Computed values

1. InGaSeTe, Sb substituting for Se in a sheet, 1 in 9: DFT (PBEsol) calculated max. energy gap near E_F 0.637 eV, calculated gap between the highest occupied and lowest unoccupied levels 0.000 eV